DFT results

| Formula | Space group | Case | Theory | Remark | n<sub>defect</sub> for a 10% reduction in κ<sub>L</sub> at room temperature [cm^-3] | n<sub>defect</sub> for a 50% reduction in κ<sub>L</sub> at room temperature [cm^-3] |
|---|---|---|---|---|---|---|
| zinc-blende ZnTe | - | Zn vacancy, charge -2, no free-carrier scattering | r2SCAN + T-matrix and Boltzmann transport | this method missed its lab check on dopants that give free carriers; the defect's scattering is probably a little low; a lower structure may have been missed; this charge state may not be the stable one | 1e+19 | 1.4e+20 |
| zinc-blende InAs | F-43m | interstitial Mg, charge +2, no free-carrier scattering | HSE06 (partly with r2SCAN force constants) + T-matrix and Boltzmann transport | the same calculation in r2SCAN missed its lab check on dopants that give free carriers; the defect's scattering is probably a little low | 1.9e+19 | 3.4e+20 |